First-principles data

Within r²SCAN+rVV10, a cobalt-for-platinum substitution (CoPt) (site 3 of 4) in Pt9AlSn2 in #123 (site fraction 1/36) is found to have a density of electronic states g(E) within roughly 0.4 eV on either side of the Fermi level of 0.381 states/eV per atom, a spin polarization near the Fermi level of -8.82 %, a net spin magnetic moment per cell of 2.829 Bohr magnetons and a max. atomic spin moment ms of 2.014 Bohr magnetons.
Within HSE06, a cadmium-for-magnesium substitution (CdMg) in MgRh4Zn2In in #123 (site fraction 1/4) is found to have a density of electronic states g(E) within roughly 0.4 eV on either side of the Fermi level of 0.330 states/eV per atom.
A lanthanum-for-yttrium substitution (LaY) (site 2 of 2) in Y6As5S in #12 (site fraction 1/18) was studied in HSE06, where its density of electronic states g(E) within roughly 0.4 eV on either side of the Fermi level equals 0.144 states/eV per atom.
A neutral Cu vacancy (6-fold site) in YCu4Ga in Cmmm (36-atom cell) was studied in LDA, where its density of electronic states g(E) within roughly 0.4 eV on either side of the Fermi level equals 0.498 states/eV per atom.
Ce substituting for Ba in BaMoO3 in R-3m (1 in 7) was studied in r2SCAN, where its density of electronic states g(E) within roughly 0.4 eV on either side of the Fermi level equals 0.730 states/eV per atom.
A lithium-for-iron substitution (LiFe) (site 1 of 3) in FeGa in #166 (site fraction 1/13) was studied in PBEsol, where its density of electronic states g(E) within roughly 0.4 eV on either side of the Fermi level equals 0.721 states/eV per atom, its spin polarization near the Fermi level equals -39.09 %, its net spin magnetic moment per cell equals 21.8 Bohr magnetons and its max. atomic spin moment ms equals 2.099 Bohr magnetons.
Within HSE06, a nickel-for-platinum substitution (NiPt) in C15 LaPt2 (site fraction 1/16) is found to have a density of electronic states g(E) within roughly 0.4 eV on either side of the Fermi level of 0.366 states/eV per atom.
A neutral scandium-on-platinum antisite defect (ScPt) (5-fold site) in La2ScPt3Si4 in #115 (periodic cell with 30 atoms) was studied in PBEsol, where its density of electronic states g(E) within roughly 0.4 eV on either side of the Fermi level equals 0.446 states/eV per atom.
Within r2SCAN, an iodine-for-sulfur substitution (IS) (site 4 of 10) in Hf2Zr2NbS10 in #156 (site fraction 1/30) is found to have a density of electronic states g(E) within roughly 0.4 eV on either side of the Fermi level of 0.280 states/eV per atom.
Within r2SCAN, Pt2Co4Ni3IrAl10 in #8 is found to have a density of electronic states g(E) within roughly 0.4 eV on either side of the Fermi level of 0.258 states/eV per atom, a spin polarization near the Fermi level of 9.12 % and a max. atomic spin moment ms of 1.311 Bohr magnetons.
Within HSE06, a tin-for-vanadium substitution (Sn_V) in CV2 in #164 (site fraction 1/18) is found to have a density of electronic states g(E) within roughly 0.4 eV on either side of the Fermi level of 0.370 states/eV per atom.
Ga substituting for Mo (site 2 of 2) in Mo3VSe8 in P-6m2 (1 in 9) was studied in rVV10, where its density of electronic states g(E) within roughly 0.4 eV on either side of the Fermi level equals 0.363 states/eV per atom, its spin polarization near the Fermi level equals -10.00 %, its net spin magnetic moment per cell equals 2.866 Bohr magnetons and its max. atomic spin moment ms equals 0.952 Bohr magnetons.
Co3SiGe in #8 was studied in PBEsol, where its density of electronic states g(E) within roughly 0.4 eV on either side of the Fermi level equals 0.583 states/eV per atom and its enthalpy of mixing ΔH_mix from the P-3m1 end members Co3Si2 and Co3Ge2 equals 14.04 meV per atom.
Within r²SCAN+SOC, RuNi4Al5 in #123 is found to have a density of electronic states g(E) within roughly 0.4 eV on either side of the Fermi level of 0.432 states/eV per atom.
Within PBEsol, Se substituting for P in MgPt5P in P4/mmm (1 in 4) is found to have a density of electronic states g(E) within roughly 0.4 eV on either side of the Fermi level of 0.380 states/eV per atom.
Within r²SCAN+D3(BJ), a titanium-for-vanadium substitution (Ti_V) in HfVS4 in #164 (site fraction 1/6) is found to have a density of electronic states g(E) within roughly 0.4 eV on either side of the Fermi level of 0.335 states/eV per atom, a spin polarization near the Fermi level of 85.49 %, a net spin magnetic moment per cell of 5.047 Bohr magnetons and a max. atomic spin moment ms of 1.300 Bohr magnetons.